Q: What does SevenNet-0 (machine-learned potential) give for Sn₂Cu (space group Fm3̄m) (remark: without LO-TO splitting)?
A: The highest Γ-point phonon frequency is 114 cm^-1.

Q: What does r²SCAN give for Cd₃Mg₂Ca (space group P4/mmm) (remark: without LO-TO splitting)?
A: The highest Γ-point phonon frequency is 199 cm^-1.

Task: estimate the GGA-PBEsol result for Cd₅Se₃Te₂ (space group Imm2) (on the lattice of Hg5Se3Te2) (remark: without LO-TO splitting).
Answer: highest Γ-point phonon frequency 183 cm^-1

Q: What does optPBE-vdW give for rock-salt ZrN (space group Fm3̄m) (remark: without LO-TO splitting)?
A: The highest Γ-point phonon frequency is 476 cm^-1.